Calculated properties

monoclinic Se2 Ta1 Te2 Zr1 (space group Cm, monoclinic)
functional: PBE+D3(BJ)
V/N: 25 Å3/atom

rhombohedral Al1 Ga2 O6 Sc1 (space group R3, rhombohedral)
functional: PBEsol
V/N: 10 Å3/atom